DFT results

## CsNa2BO3 in Pmmn, (100) surface, 14.7 Å film
PBE+D3(BJ) results
computed band gap: 2.03 eV

## ZnSiO3 in Imm2, N substituting for O (site 4 of 4), 8.33% N
DFT-LDA results
net spin moment of the cell: 0.999 μB
largest spin moment on one atom: 0.449 μB

## KTlCl2 in P-3m1, (10-10) surface, 11.2 Å film
PBE+D4 results
electron affinity: 2.36 eV

## MgCdTe2 in I-42d, (110) surface, 6.9 Å film
DFT (PBEsol) results
computed band gap: 1.90 eV

## TaWSSe3 in P3m1, neutral O interstitial, 24-atom cell
DFT (r2SCAN) results
remark: doubtful: the average over energy may be far from the value at the Fermi level itself, and can even change the other way
density of states within about 0.4 eV of the Fermi level: 0.202 states/eV per atom

## WSSe in P3m1
PBE+D3(BJ) results
formation energy: -0.74 eV per atom

## tetragonal Nb2CrFe(110) surface in P4/mmm, thickness t = 4.3 Å
DFT (PBEsol) results
work function: 4.41 eV

## monoclinic BiSbTe3 in P2/m
PBE+D3(BJ) results
remark: doubtful: the gap is so narrow that the bands may be crossed or inverted
computed band gap: 0.07 eV

## Sn3H, nanosheet, F substituted for the outermost H atoms
DFT (PBE) results
mean distance to the nearest neighbour: 2.401 Å
height between the outermost atoms: 12.34 Å
distance from a replaced site to the nearest atom of the rest of the film: 1.944 Å

## cubic Mn3AlC in Pm-3m, B atom occupying a C lattice site, 25% B substitution
DFT (PBEsol) results
lattice constant a: 3.778 Å
mean distance from the doped site to its 6 nearest neighbours: 1.926 Å
change in volume per atom: 1.590 %

## hexagonal Hf3As2S3 in P-62m, neutral As vacancy defect, 24-atom cell, μ_i = μ_i(pure element)
PET-OMAD-S (machine-learned potential) results
formation energy: 2.12 eV

## NbPO5 in P4/nmm
DFT (PBE) results
bulk modulus: 79 GPa

## rhombohedral CdPbSTe in R3m, Al atom occupying a Pb lattice site, 1/7 substitution
PET-MAD-S 1.6 (machine-learned potential) results
substitution energy: -0.17 eV

## full-Heusler Co2CrSi(110) surface, thickness t = 6.0 Å
BLYP results
magnetic moment: 0.57 μB per atom

## TiRuO4 in Cmmm, (100) surface, 6.5 Å film
r2SCAN+D3(BJ) results
surface energy: 1.15 J/m²

## ScVBr6 in P-31m, Mg substituting for Sc, 1 in 6
DFT (r2SCAN) results
net spin moment of the cell: 11 μB
largest spin moment on one atom: 1.849 μB

## BiInO3 in Pnma, (100) surface, 9.1 Å film
DFT (PBEsol) results
ionization energy: 5.87 eV

## hexagonal LaH2F in P6/mmm, neutral F vacancy defect, 32-site supercell
DFT (r2SCAN) results
net spin moment of the cell: 1 μB
largest spin moment on one atom: 0.056 μB

## monoclinic MoSeTe in Cm, nanosheet, 2L
HSE06@PBE results
remark: doubtful
electron affinity: 3.49 eV

## monoclinic ordered HfS0.5Se0.5Te in Cm, nanosheet, 1 ML
PBE+D3(BJ) results
cleavage energy: 0.43 J/m²

## alpha-gallium(III) oxide(0001) surface, thickness t = 6.7 Å
DFT-LDA results
electron affinity: 4.41 eV
expt.: Ga2O3 (β): electron affinity = 4 eV (bulk)

## rhombohedral TiWC2 in R-3m
DFT-LDA results
density of states within about 0.4 eV of the Fermi level: 0.326 states/eV per atom

## orthorhombic WSnTe4(110) surface in Imma, thickness t = 11.1 Å
DFT (r2SCAN) results
remark: doubtful: the cells may differ in a second way, such as a distortion that only some of them made, so their differences needn't come from the stated change
work function: 4.70 eV

## β-GaS in P63/mmc, sheet, 2 layers
PET-OMAD-S+D3(BJ) (machine-learned potential) results
cleavage energy: 0.45 J/m²

## delafossite PdCoO2(11-20) surface, thickness t = 5.7 Å
DFT (PBE) results
density of states within about 0.2 eV of the Fermi level: 0.694 states/eV per atom

## trigonal ordered Mg0.5Cd0.5S0.5Te0.5 in P3m1, Ag atom occupying a Cd lattice site, 11.1% Ag-doped, at a (0001) biaxial strain of +1% (ordered structure's axes)
DFT (PBE) results
computed widest gap near the Fermi level: 0.785 eV
computed gap between filled and empty levels: 0.000 eV

## hexagonal Na2LiSbO4 in P-6m2
DFT (PBEsol) results
formation energy: -1.32 eV per atom

## Be2Mn in P63/mmc, (10-10) surface, 7.1 Å film
DFT (PBE) results
remark: doubtful: it includes the strain energy of another functional's geometry
surface energy: 3.52 J/m²

## orthorhombic HfZrTiN3 in Imm2
PET-MAD-S 1.6 (machine-learned potential) results
shear modulus (Hill average): 136.8 GPa
Young's modulus (Hill average): 341.1 GPa
Poisson's ratio (Hill average): 0.246
longitudinal speed of sound in a polycrystal: 6.761 km/s
transverse speed of sound in a polycrystal: 3.921 km/s
elastic Debye temperature: 579.3 K

## Si3Ge in P3m1
DFT (r2SCAN) results
formation energy: 0.02 eV per atom

## monoclinic SiCO4 in Cc
HSE06@PBE results
computed band gap: 8.03 eV

## Hf4S2Se3Te3 in P3m1, neutral Te-on-Se antisite (site 2 of 3), 36-atom cell
PBE+D3(BJ) results
density of states within about 0.4 eV of the Fermi level: 0.228 states/eV per atom